Calculated properties

[LDA] ZrPdTe4 (P-3m1): density of states within about 0.4 eV of the Fermi level = 0.468 states/eV per atom
[HSE06] Al1 Cu1 S1 Se1 (Cc, monoclinic): energy of formation = -0.90 eV per atom
[optB88-vdW] cinnabar-type CdTe (P3_121, trigonal), Ni_Cd defect, 1 of 12 replaced (remark: doubtful: it includes the strain energy of another functional's geometry): substitution energy = 1.75 eV
[r2SCAN] Co5Ga4Al (P4/mmm), (101) surface, 11.1 Å film (remark: doubtful: the cells may be in different spin or electronic states, so their differences needn't come from the stated change): surface energy = 2.08 J/m²
[MACE-MPA-0 (machine-learned potential)] P1 S2 Sc4 (Cmcm, orthorhombic): elastic Debye temperature = 456.7 K
[r2SCAN] wolframite-type MgMoO4, Hf_Mo defect, 1 of 4 replaced (remark: doubtful): substitution energy = 0.48 eV
[r2SCAN] Al4 Ga2 La1 (Cmmm, orthorhombic), (100) face, 4.2 Å thick film: surface energy = 0.94 J/m²
[PBEsol] B1 Ga1 Ru2 (C2/c, monoclinic), Cu_Ru defect, 1 of 12 replaced: density of states within about 0.4 eV of the Fermi level = 0.444 states/eV per atom
[r2SCAN+rVV10] Cs3MnH5 (I4/mcm), neutral H interstitial, 36-atom cell: net spin moment of the cell = 19 μB, largest spin moment on one atom = 3.685 μB
[PBEsol] N2 O1 Sc1 Ta1 (Ima2, orthorhombic): hole mass (harmonic mean over directions) = 0.384 m_e
[rMS-RPBEl] O1 Se1 U1 (P4/nmm, tetragonal), neutral Li_i defect, pure-element reservoirs, 24-atom supercell (remark: doubtful: it includes the strain energy of another functional's geometry): defect formation energy = -0.14 eV
[SevenNet-l3i5 (machine-learned potential)] ordered Cd0.4Hg0.4Zn0.2Te (I-4m2, tetragonal): bulk modulus = 35 GPa
[r2SCAN+D3(BJ)] TaSe2 (R-3m), sheet, 1 layer: cleavage energy = 0.45 J/m²
[PET-MAD-S 1.6 (machine-learned potential)] MgBe3Po4 (P-43m): volume = 27.9 Å³ per atom
[HSE06] alpha-TeVO4 (P21/c), (001) surface, 18.1 Å film: net moment = 0.17 μB per atom
[r2SCAN] michenerite (PdBiTe), (001) face, 13.3 Å thick film: density of states within about 0.2 eV of the Fermi level = 0.460 states/eV per atom
[r2SCAN] Ga1 In1 Te3 (Cc, monoclinic), (010) face, 6.4 Å thick film: ionization potential = 5.51 eV
[r2SCAN] K3CrH6 (Fm-3m): energy of formation = -0.30 eV per atom
[r2SCAN] Ag4Cl2IBr (I-4): mean electron mass = 0.26 electron masses
[r2SCAN] ordered YTe0.5Se0.5 (R3m, rhombohedral), neutral Te_Se defect, 28-atom host supercell (remark: doubtful: the average over energy may be far from the value at the Fermi level itself, and can even change the other way): density of states within about 0.4 eV of the Fermi level = 0.343 states/eV per atom
[LDA] TaTiMoPt (I4/mmm): density of states within about 0.4 eV of the Fermi level = 0.745 states/eV per atom
[DD-RSH-CAM] La3 Lu1 O9 Y2 (P3m1, trigonal), N_O defect (next to 2 La, 1 Lu and 1 Y), 3.7% N doping: calculated widest gap near the Fermi level = 4.325 eV, calculated gap between filled and empty levels = 4.325 eV, net spin moment of the cell = 1 μB, largest spin moment on one atom = 0.796 μB
[rVV10] ordered InSe0.5S0.5 (P6_3mc, hexagonal), 2D slab, layer count 4: electron affinity = 5.12 eV
[PBEsol] Ag1 Ba4 Mg1 Sn4 (Cm, monoclinic): volume = 33.1 Å³ per atom
[HSE06] Cu7 Ge1 (Fm-3m, cubic) (remark: doubtful): density of states within about 0.4 eV of the Fermi level = 0.228 states/eV per atom
[MACE-MPA-0 (machine-learned potential)] Sb2 Sc3 Zr1 (P-4m2, tetragonal), neutral Sc_Zr defect, pure-element reservoirs, 24-atom supercell: defect formation energy = -0.11 eV
[PBEsol] ordered In0.6Al0.4P0.2As0.8 (Imm2, orthorhombic), (100) face, 8.3 Å thick film: electron affinity = 4.10 eV
[r2SCAN] Co1 Rh2 Te4, film with its surfaces parallel to the (001) planes, ≈12-Å-thick layer, indices in the ordered crystal's lattice basis (remark: doubtful): work function = 4.71 eV
[PBEsol] Bi1 La1 Te1 (Pnma, orthorhombic), Sr_La defect, 1 of 8 replaced: calculated gap between filled and empty levels = 0.000 eV, calculated widest gap near the Fermi level = 0.250 eV
[SCAN] As4 Be1 Cd1 Sn2 (I-42m, tetragonal): calculated gap between filled and empty levels = 0.152 eV
[rMS-RPBEl] In1 Sc1 Sr1 (P4/nmm, tetragonal), (100) face, 9.8 Å thick film (remark: doubtful: the gap is so narrow that the bands may be crossed or inverted): calculated band gap = 0.09 eV
[PBEsol] Al2 Ga4 N3 P3 (R3, rhombohedral), neutral V_Ga defect (next to 3 N and 1 P), 24-atom host supercell: net spin moment of the cell = 0.981 μB, largest spin moment on one atom = 0.151 μB